Calculated properties

crystal & symmetry & case & functional & distance from the Bi atom to its nearest neighbour, O (charge +1) [Å] & displacement of the Bi atom from the lattice site (charge +1) [Å] & distance from the Bi atom to its nearest neighbour, O (charge 0) [Å] & displacement of the Bi atom from the lattice site (charge 0) [Å] & distance from the Bi atom to its nearest neighbour, O (charge -2) [Å] & displacement of the Bi atom from the lattice site (charge -2) [Å] \\
\hline
B-niobium pentoxide & C2/c & Bi$_{\mathrm{Nb}}$ & DFT-r2SCAN & 2.05 & 0.15 & 2.02 & 0.08 & 2.14 & 0.10 \\